Fe3V3C (space group No. 227)
functional: DFT (r2SCAN)
E_form: -0.21 eV atom⁻¹

Al2Ga4O9 (space group No. 165)
functional: hybrid DFT (HSE06)
E_form: -2.33 eV atom⁻¹

BaSi4O9 (space group No. 188)
functional: DFT (r2SCAN)
E_form: -3.10 eV atom⁻¹

HfSc2N3 (space group No. 12)
functional: DFT (r2SCAN)
E_form: -2.17 eV atom⁻¹

GaGdCl (space group No. 166)
functional: r2SCAN+rVV10
E_form: -1.61 eV atom⁻¹

Al6C3N2 (space group No. 166)
functional: r2SCAN+rVV10
E_form: -0.70 eV atom⁻¹

Ta4Sr5O15 (space group No. 164)
functional: r2SCANh
E_form: -3.32 eV atom⁻¹

MnTl2Cl4 (space group No. 139)
functional: r2SCAN+rVV10
E_form: -1.42 eV atom⁻¹

NiBSe3 (space group C2/m)
functional: r2SCAN+rVV10
E_form: -0.28 eV atom⁻¹

anticotunnite rubidium sulphide
functional: DFT (r2SCAN)
E_form: -1.20 eV atom⁻¹
measured: Rb2S (Fm-3m): formation enthalpy = -83.2 kcal/mol, or -1.2 eV/atom (298 K)

holmium pyrogermanate (space group No. 227)
functional: DFT (r2SCAN)
E_form: -2.89 eV atom⁻¹

Sm5Ir2Tl (space group I4/mcm)
functional: DFT (r2SCAN)
E_form: -0.68 eV atom⁻¹

magnesium metastannate (space group No. 62)
functional: DFT (r2SCAN)
E_form: -2.24 eV atom⁻¹

NbBi3O8 (space group No. 7)
functional: r2SCAN+rVV10
E_form: -1.75 eV atom⁻¹

ScMg2Cu (space group I4/mmm)
functional: DFT (r2SCAN)
E_form: -0.13 eV atom⁻¹

IrCaSi3 (space group No. 107)
functional: DFT (r2SCAN)
E_form: -0.66 eV atom⁻¹

Sr2Pt3 (space group Cmce)
functional: DFT (r2SCAN)
E_form: -0.94 eV atom⁻¹

SnLa4Te3 (space group No. 65)
functional: DFT (r2SCAN)
E_form: -1.66 eV atom⁻¹

Sr2AlNbO6 (space group Fm-3m)
functional: r2SCAN+rVV10
E_form: -3.37 eV atom⁻¹

Al2Pd5Y (space group No. 139)
functional: DFT (r2SCAN)
E_form: -0.95 eV atom⁻¹

GaScO3 (space group No. 165)
functional: PBE0
E_form: -2.86 eV atom⁻¹

MgPd2Sb (space group Fm-3m)
functional: DFT (r2SCAN)
E_form: -0.59 eV atom⁻¹

ZnS (space group R3m)
functional: B3LYP
E_form: -1.02 eV atom⁻¹
measured: ZnS (zincblende, F-43m): formation enthalpy = -206 kJ/mol (298.15 K)

rhombohedral BiAlO3 (space group R3c)
functional: DFT (r2SCAN)
E_form: -2.26 eV atom⁻¹

silicon monotelluride (space group No. 160)
functional: r2SCAN+rVV10
E_form: 0.24 eV atom⁻¹

Ba9Ca3La4Fe8O30 (space group P1)
functional: r2SCAN+U
E_form: -2.77 eV atom⁻¹

HgCd2 (space group I4/mmm)
functional: DFT (PBEsol)
E_form: -0.02 eV atom⁻¹

Be2Co3Lu (space group No. 191)
functional: DFT (PBEsol)
E_form: -0.29 eV atom⁻¹

ReCa4N4 (space group No. 2)
functional: DFT (r2SCAN)
E_form: -0.93 eV atom⁻¹

BiSbTe2S (space group No. 160)
functional: rev-vdW-DF2
E_form: -0.24 eV atom⁻¹

ScCuSrTe3 (space group No. 63)
functional: DFT (r2SCAN)
E_form: -1.30 eV atom⁻¹

cubic GeTe (space group Fm-3m)
functional: DFT (r2SCAN)
E_form: 0.00 eV atom⁻¹
measured: GeTe (R3m): formation enthalpy = -33.4 kJ/mol (298 K)